Computed values

Hf6VBi2 (P31m), Cd substituting for Bi, 1 in 6 / r²SCAN+SOC (remark: doubtful: it includes the strain energy of another functional's geometry) / energy of substitution 0.72 eV